First-principles data

PBEsol predicts that Fe9Al2Ge (P-3m1) has a total magnetic moment per atom of 1.68 μB/atom.

r2SCAN gives the Co-Au compound Co7Au (Fm-3m) (at the lattice parameters of Co7Cu) a total magnetic moment per atom of 1.59 μB/atom.

PBEsol predicts that the lithium chromium telluride LiCrTe2 (P-3m1) (magnetic configuration: parallel) has a total magnetic moment per atom of 0.75 μB/atom.

r2SCAN predicts that Hf3Co4Al (R-3m) has a total magnetic moment per atom of 0.38 μB/atom.

vdW-DF2 gives MoWFe2As4 (Pm) a total magnetic moment per atom of 0.49 μB/atom.

r2SCAN predicts that TiMn2Se6 (P-3m1) has a total magnetic moment per atom of 0.67 μB/atom.

WC gives the Fe-Rh-Ni compound FeRhNi2 (P4/mmm) a total magnetic moment per atom of 1.21 μB/atom.

PBEsol gives the iron gallium nitride Fe3GaN (Cmcm) (under biaxial strain of +1.5% in the (001) plane, other dimensions fixed) a total magnetic moment per atom of 0.90 μB/atom.

optPBE-vdW gives the strontium vanadium oxide SrV2O4 (Cmcm) a total magnetic moment per atom of 0.55 μB/atom.

HSE06 gives the tantalum iron arsenide TaFeAs (P-62m) (remark: doubtful: it relaxed to a cell whose proportions differ from the given one's by over 8%) a total magnetic moment per atom of 0.85 μB/atom.

LDA+U predicts that H4MnO2Cl2 (C2/m) (uniaxial strain ∥ [001]: +3%, transverse dimensions constant) (remark: not the ground state) has a total magnetic moment per atom of 0.56 μB/atom.

LDA predicts that the scandium titanium oxide Sc3TiO (Pm-3m) (remark: not the ground state) has a total magnetic moment per atom of 0.00 μB/atom.

r2SCAN gives the Ni-Pd-In compound NiPd4In (Cmmm) (under an applied pressure of 1.5 GPa) a total magnetic moment per atom of 0.18 μB/atom.

HSE06 predicts that the Zr-Pd-Mn-Al compound Zr2PdMn3Al2 (P3m1) (under biaxial strain of +1.6% in the (10-10) plane, other dimensions fixed) has a total magnetic moment per atom of 1.29 μB/atom.

r2SCAN+D3(BJ)+SOC predicts that C10H24Cu2N4O8 (P-1) (at 4 GPa) (remark: not the ground state) has a total magnetic moment per atom of 0.04 μB/atom.

PBEsol predicts that HfTi2Cr2N5 (R3m) has a total magnetic moment per atom of 0.48 μB/atom.

r2SCAN predicts that the Co-Cu-Ni compound Co3CuNi4 (P4/mmm) has a total magnetic moment per atom of 1.00 μB/atom.

HSE06 predicts that the chromium bismuth telluride Cr2BiTe6 (P-31m) (ferromagnetic (11-20) planes stacked antiferromagnetically) has a total magnetic moment per atom of 0.00 μB/atom.

HSEsol gives Sm2O2Se (P-3m1) a total magnetic moment per atom of 2.00 μB/atom.

HSE06 predicts that the hafnium titanium iridium oxide Hf2TiIrO8 (C2/m) (biaxial ε_∥ = -1.5%, (001) plane) has a total magnetic moment per atom of 0.08 μB/atom.

PBEsol predicts that the Fe-Pd compound Fe3Pd5 (Cmmm) (ferromagnetic configuration) has a total magnetic moment per atom of 1.36 μB/atom.

LDA gives the tantalum iron boride TaFe2B (Cmcm) a total magnetic moment per atom of 0.62 μB/atom.

HSE06 predicts that the cobalt aluminum indium oxide Co2AlInO8 (P-1) has a total magnetic moment per atom of 0.33 μB/atom.

PBEsol+SOC predicts that B2 NiMn (Pm-3m) (under uniaxial strain of -1% in the [001] direction) has a total magnetic moment per atom of 2.14 μB/atom.

WC gives hexagonal close-packed nickel a total magnetic moment per atom of 0.62 μB/atom. In experiments on Ni (fcc, Fm-3m), the saturation moment per atom is 0.604 μB (0 K).

PBEsol predicts that the Co-Ag-Cu compound CoAgCu6 (Pmm2) has a total magnetic moment per atom of 0.00 μB/atom.

RS-DDH predicts that the cesium potassium manganese sulfide CsK2MnS4 (I-42m) has a total magnetic moment per atom of 0.25 μB/atom.

LDA gives the Fe-Zn compound FeZn2 (Pnma) a total magnetic moment per atom of 0.69 μB/atom.

r2SCAN gives RuCo3GeSi3 (R3) (biaxial ε_∥ = -3%, (0001) plane) a total magnetic moment per atom of 0.14 μB/atom.

PBEsol predicts that the Fe-Au-Ga compound FeAu2Ga (Fm-3m) (remark: not the ground state) has a total magnetic moment per atom of 0.75 μB/atom.

rSCAN predicts that the cobalt ruthenium arsenide CoRuAs (F-43m) (remark: doubtful) has a total magnetic moment per atom of 0.22 μB/atom.

LDA predicts that the Fe-Pd compound Fe2Pd3 (Cmcm) (magnetic configuration: parallel) has a total magnetic moment per atom of 1.34 μB/atom.